{"compound": "TiH(N(CH3)2)2Cl adsorbed on Al-terminated γ-TiAl(110)", "method": "rev-vdW-DF2", "remark": "this method missed its lab check", "formation energy (against Ti(s), CH4(g), NH3(g), HCl(g) and H2(g)) [eV]": -1.17}
{"compound": "oxygen vacancy in amorphous Ga–Zn–O (Ga:Zn = 1:2)", "system": "averaged over sites, Fermi level at EC, chemical potential from ½O2", "method": "HISS", "remark": "a learned potential made the glass; not checked against measurements", "formation energy (charge +2) [eV]": 5.24, "formation energy (charge 0) [eV]": 4.08}
{"compound": "Ti(CH3NCH2)(N(CH3)2) adsorbed on Si-terminated C49-TiSi2(021) (axes a < c < b)", "method": "RPBE//rev-vdW-DF2", "remark": "the same calculation in rev-vdW-DF2 missed its lab check", "formation energy (against Ti(s), CH4(g), NH3(g) and H2(g)) [eV]": 3.37}
{"compound": "cyclic CH(O)CHCHCHCH adsorbed on the Mo(110) surface", "method": "rev-vdW-DF2", "remark": "this method missed its lab check", "formation energy (against H2O(g), CH4(g) and H2(g)) [eV]": 3.32}
{"compound": "N on O's site in amorphous In-Zn oxide (In:Zn = 2:1)", "system": "at an O site originally bonded to In at 2.07 Å, In at 2.15 Å, In at 2.23 Å, In at 2.52 Å, Fermi level at the conduction band minimum, against ½N2 and ½O2", "method": "HSE06 (relaxed in HSE06)", "remark": "a learned potential made the glass; not checked against measurements, and a related check on crystals missed; one site in one model", "formation energy (charge +1) [eV]": 4.57, "formation energy (charge 0) [eV]": 4.64, "formation energy (charge -1) [eV]": 4.16}
{"compound": "adsorbed SiHBr on silicon-terminated MoSi2(10-11) (hexagonal polymorph)", "method": "r²SCAN+rVV10//rev-vdW-DF2", "remark": "the same calculation in rev-vdW-DF2 missed its lab check", "formation energy (against SiH4(g), HBr(g) and H2(g)) [eV]": -1.81}
{"compound": "interstitial O in amorphous In-Ga-Zn oxide (In:Ga:Zn = 3:2:1)", "system": "at a site where it rests at charge 0 as a peroxide ion, with O bonded to In at 2.12 Å, In at 2.18 Å, and O bonded to In at 2.19 Å, In at 2.25 Å, Fermi level at the conduction band minimum, against ½O2", "method": "HSE06", "remark": "a learned potential made the glass; not checked against measurements, and a related check on crystals missed; a single hole may be bound too weakly; one site in one model; includes a lasting rearrangement of the glass", "formation energy (charge -1) [eV]": 0.41}
{"compound": "CH3C(C)CH2 adsorbed on Ru(10-11)", "method": "rev-vdW-DF2", "remark": "this method missed its lab check", "formation energy (against CH4(g) and H2(g)) [eV]": 2.23}
{"compound": "CHC on Rh(111) with 4.0 preadsorbed CO per nm²", "system": "1.01 nm² of surface per periodic cell", "method": "optB88-vdW//rev-vdW-DF2", "remark": "the same calculation in rev-vdW-DF2 missed its lab check on clean surfaces", "formation energy (against CH4(g) and H2(g)) [eV]": 2.62, "change in adsorption energy from the clean surface (positive if weaker) [eV]": 0.05}
{"compound": "cyclic surface species [C(CH2CH3)(Si)CHCHCHCH] on the Si termination of NiSi2(111)", "method": "rev-vdW-DF2", "remark": "this method missed its lab check", "formation energy (against CH4(g), SiH4(g) and H2(g)) [eV]": 6.30}
{"compound": "N on O's site in amorphous Ga-Zn oxide (Ga:Zn = 2:1)", "system": "at an O site originally bonded to Ga at 1.94 Å, Zn at 1.97 Å, Zn at 1.98 Å, Ga at 2.13 Å, Fermi level at the conduction band minimum, against ½N2 and ½O2", "method": "HISS", "remark": "a learned potential made the glass; not checked against measurements, and a related check on crystals missed; one site in one model", "formation energy (charge +1) [eV]": 7.28, "formation energy (charge -1) [eV]": 2.53}
{"compound": "interstitial F in amorphous In-Ga oxide (In:Ga = 1:1)", "system": "at a site where it rests at charge -1 as a fluoride ion, with F bonded to Ga at 1.96 Å, Ga at 1.96 Å, Fermi level at the conduction band minimum, against ½F2", "method": "HSE06", "remark": "a learned potential made the glass; not checked against measurements; one site in one model", "formation energy (charge -1) [eV]": -2.67}
{"compound": "surface-bound CH2C on PtSi (011) in the b < a < c axis setting, Si-terminated", "method": "rev-vdW-DF2", "remark": "this method missed its lab check; the surface itself rearranges", "formation energy (against CH4(g) and H2(g)) [eV]": 3.06}
{"compound": "interstitial F in amorphous In-Zn oxide (In:Zn = 1:2)", "system": "at a site where it rests at charge -1 as a fluoride ion, with F bonded to Zn at 2.08 Å, Zn at 2.26 Å, Zn at 2.29 Å, Zn at 2.31 Å, Fermi level at the conduction band minimum, against ½F2", "method": "DD-PBE0", "remark": "a learned potential made the glass; not checked against measurements; one site in one model", "formation energy (charge -1) [eV]": -3.00}
{"compound": "interstitial fluorine in amorphous indium zinc oxide (In:Zn = 1:3)", "system": "site of a threefold-coordinated fluoride anion at charge -1, F bound to Zn at 2.05 and 2.05 Å and In at 2.19 Å, EF at the bottom of the conduction band, ½F2 reference", "method": "r²SCAN", "remark": "a learned potential made the glass; not checked against measurements; one site in one model", "formation energy (charge -1) [eV]": -2.62}
{"compound": "AlH(Me-amd) on Al3Sc(111) terminated by both Al and Sc", "system": "Me-amd: N,N'-dimethylacetamidinate", "method": "rev-vdW-DF2", "remark": "this method missed its lab check", "formation energy (against Al(s), CH4(g), NH3(g) and H2(g)) [eV]": 2.36}